Crystal & Symmetry & Case & Functional & Remark & Result \\
\hline
cleavage of free CHFCl⁺ into CHCl and F with the charge retained on the F fragment & - & - & ωB97M-V//ωB97X-D3(BJ) & not checked against measurements; a ground state's spin is unsure & dissociation energy at 0 K 13.90 eV \\
EI fragmentation TaO(NH2)3 + e⁻ → [NH2]⁺ + TaO(NH2)2 + 2e⁻ (gas phase) & - & - & PBE0-D3(BJ)//ωB97X-D3(BJ) & not checked against measurements & thermochemical threshold energy at 0 K 15.45 eV \\
(La, Y)-codoped ZrO2 in the antipolar Pbca structure (3.12% and 3.12% cation substitution, respectively, with compensating vacancies at 1.56% of O sites) & - & zero external stress, random alloy modelled by one Zr30LaYO63 SQS & LDA & not checked against measurements & shortest edge of the pseudocubic cell 5.003 Å; middle edge of the pseudocubic cell 5.063 Å; longest edge of the pseudocubic cell 5.227 Å \\
the gas-phase dissociation CrS → Cr + S & - & - & r2SCAN-D4//ωB97X-D3(BJ) & not checked against measurements & bond dissociation energy at 0 K 3.34 eV \\
CH2CHCH adsorbed on the Ni(111) surface & - & - & rev-vdW-DF2 & this method missed its lab check & formation energy (against CH4(g) and H2(g)) 2.55 eV \\
polar orthorhombic (Pca21) Hf0.5Zr0.5O2 with Ga on 6.25% of the cation sites and compensating vacancies on 1.56% of the O sites & - & clamped to the polar phase's (001) plane at +3% biaxial strain, in its own lowest orientation, one quasi-random Hf15Zr15Ga2O63 cell & r2SCAN+rVV10 & - & effective coordination number of O 3.2; mean bond length of O 2.125 Å \\
cristobalite-like GeSe2 & I-42d & interstitial P & r2SCAN+rVV10 & this charge state isn't settled & Bader charge of the P atom (defect charge -2) -0.23 e \\
parallel two-layer stack with GaS (AbbA) below and PtS2 (BcA) above & - & registry given bottom first, anions in caps, strained to a shared lattice constant a & rev-vdW-DF2 with spin-orbit coupling & not checked against measurements & valence band maximum relative to the vacuum above (at 0.27 of the way from Γ to K) -6.198 eV; share of the valence band maximum on layer 1 from the bottom 36 %; share of the valence band maximum on layer 2 from the bottom 64 %; conduction band minimum relative to the vacuum above (at 0.46 of the way from Γ to M) -4.802 eV; share of the conduction band minimum on layer 1 from the bottom 4 %; share of the conduction band minimum on layer 2 from the bottom 96 % \\
m-hafnium dioxide & - & H–N complex (H_i–N_i), total spin moment of 0 μB in the 0 charge state and 1 μB in the -1 charge state & DD-r2SCAN & a lower electronic state was found; one charge is never the lowest (negative U); the host also self-traps holes; such values missed their lab check & vertical emission energy if radiative (hole capture at charge -1) 1.17 eV \\
Cl at the Σ9 (221)[1-10] symmetric tilt grain boundary in fcc Rh & - & substituting for Rh, 4.62 solute atoms per nm² & LAK + Landauer transport & the same calculation in r2SCAN missed its lab check on pure metals' clean boundaries; the solute changed the boundary's structure; may not be converged & specific resistance added to the clean boundary's 0.142 fΩ m²; specific resistance 0.538 fΩ m²; mean electron reflection probability 55.1 %; Landauer conductance per area 1.023 ×10¹⁵ S/m² \\
(31-40)-plane 180° domain wall of wz-GaN & - & IDB*, kink density 1 per 3.5 cells, wall displacement via kink migration, εxx = εyy = +5% with z along the polar axis & r2SCAN+rVV10 & not checked against measurements & wall energy 278.2 mJ/m²; barrier for the whole wall to move one step 108.6 mJ/m²; field that removes the barrier for the whole wall to move at 0 K 21 MV/cm; change in polarization across the wall 234.5 μC/cm² \\
gas-phase reaction HfI4 + cyclo[CH2SiH2CH2SiH2] → Hf(CH2SiH2CH2SiH2I)I3 & - & second reactant: a molecular model of a carbosilane ring of two Si; surface modeled: a low-k organosilicate & ωB97M-V//ωB97X-D3(BJ) & not checked against measurements; the new group bends back onto the metal, which a surface may not allow; the bond is only partly broken in the product & reaction enthalpy at 298 K -20.1 kJ/mol; Gibbs energy of reaction at 100 °C and 1 bar 39.5 kJ/mol; Gibbs energy of reaction at 200 °C and 1 bar 56.2 kJ/mol; Gibbs energy of reaction at 300 °C and 1 bar 72.7 kJ/mol; Gibbs energy of reaction at 400 °C and 1 bar 89.1 kJ/mol \\
2-ML-thick Re film grown pseudomorphically on Ru(0001) & - & - & GGA-PBEsol & the added element's arrangement is assumed & work function 5.26 eV \\
loss of Cl⁻ from HfCl3(OCH2CF3) on gas-phase electron attachment to leave neutral HfCl2(OCH2CF3) & - & - & r2SCAN-D4//ωB97X-D3(BJ) & not checked against measurements & thermochemical threshold energy at 0 K 1.70 eV \\
GaSb (gallium antimonide) & F-43m & O substituting for Sb at an intrinsic stacking fault (ISF) on (111), defect charge of +1 & HSE06 on r2SCAN geometries & not checked against measurements & segregation energy (on the site nearest the fault plane, negative if bound, from the side of the polar fault on which the guest's energy is lower) -0.037 eV \\
Ni_6/ML-WSe2 (ML = monolayer) & - & lowest-energy isomer identified, without surface reaction & r2SCAN+rVV10 & this method missed its lab check; rests on an intact structure that is metastable against reacting with the surface & energy to detach one atom as an isolated adatom 0.99 eV; energy to split into adsorbed clusters of 4 and 2 atoms 1.50 eV; energy to split into adsorbed clusters of 3 and 3 atoms 1.35 eV \\
the aqueous equilibrium [Cr(NH3)(H2O)5]³⁺ + NH3 ⇌ [Cr(NH3)2(H2O)4]³⁺ + H2O & - & - & ωB97M-V/C-PCM//B3LYP-D4 with no outer waters & the same calculation in ωB97M-V/SMD missed its lab check & log10 of the binding constant at 25 °C 7.9 \\
the gas-phase dissociative ionization e⁻ + InH2(SiMe3) → InH2⁺ + SiMe3 + 2 e⁻ & - & - & CCSD(T)//ωB97X-D3(BJ) & not checked against measurements & thermochemical threshold energy at 0 K 9.37 eV \\
hydrogen substituting for oxygen (H_O) in amorphous InGaZnO4 generated with a cooling rate of 3 K/ps & - & - & HISS & a learned potential made the glass; not checked against measurements & standard deviation over sites of the reaction energy per H of filling the vacancy from H2 gas (charge 0 when empty and +1 when filled, Fermi level at the conduction band minimum) 0.41 eV; standard deviation over sites of the reaction energy per H of filling the vacancy from H2 gas (charge +2 when empty and +1 when filled, Fermi level at the conduction band minimum) 0.69 eV \\
thermal ALD of Mo3Si on Si-terminated Mo3Si(110) from Mo((CH3)3CN)2(N(CH3)2)2, then SiH4, then H2 & - & doses: 10 Pa for 2 s then 100 Pa for 10 s then 100 Pa for 10 s, with 5 s purges & a mean-field microkinetic model on optB88-vdW//rev-vdW-DF2 (worse than guessing on published processes) & this model missed its lab check; growth from the precursor alone may be false; the model has no sink for the precursor's carbon, so any that stays limits growth; saturation is unsure, as dense layers rebuild the surface; self-limited growth, off the film's composition, with solid Si3N4 favoured; the precursor alone deposits more if its residues can form a compound & net Mo growth per cycle (300 °C) 1.1 atoms/nm²; net Si growth per cycle (300 °C) 2.3 atoms/nm² \\
amorphous In-Ga-Zn-O (In:Ga:Zn = 1:2:1) & - & O atom (bonded to 3 In and 1 Zn; 2.90 Å from the defect) at an O vacancy holding one H (charge +1; as H on metal; the missing O was bonded to 3 In and 1 Ga; nearest metals In at 1.9 Å, In at 2.5 Å, In at 2.6 Å, Ga at 2.7 Å and Zn at 3.0 Å) & r²SCAN & such values missed their lab check; a learned potential made the glass; includes a lasting rearrangement of the glass & quadrupole coupling C_Q of ¹⁷O 2.69 MHz; field-gradient asymmetry η 0.10 \\
C & Fd-3m & F on C's site, charge -1, spin 1, about C3v symmetry, nucleus: F with 1 C at 1.33 Å, part of the defect, 2.02 Å from the atom with the most spin & PBEsol on HSE06 geometries & - & net spin on the atom (in its Voronoi cell) 0.132 electrons \\
interstitial O in amorphous In-Ga-Zn oxide (In:Ga:Zn = 1:1:2) & - & at a site where it rests at charge 0 as a peroxide ion, with O bonded to Ga at 1.93 Å, In at 2.19 Å, and O bonded to In at 2.07 Å, Zn at 2.20 Å & HISS & a learned potential made the glass; not checked against measurements, and a related check on crystals missed; one site in one model & transition level below conduction band (0/-2) 1.37 eV; transition level above valence band (0/-2) 2.06 eV \\
amorphous In-Ga-Zn oxide (In:Ga:Zn = 1:3:6) & - & O atom (neighbours Zn at 1.88 Å (which has 4 O), Zn at 1.97 Å (5 O), Zn at 2.01 Å (4 O), Ga at 2.15 Å (5 O); 3.74 Å from the defect) at interstitial H (charge -1; as H on metal; nearest metals Zn at 1.6 Å, Zn at 1.7 Å, Zn at 2.7 Å, Zn at 3.0 Å and Zn at 3.0 Å) & r2SCAN ΔSCF & not checked against measurements; a learned potential made the glass; usually not the lowest form at this charge; without the cell's charged background, about 0.2 eV higher per unit of positive charge & core-level O 1s binding-energy shift (relative to its element's mean in the defect-free film) -0.53 eV \\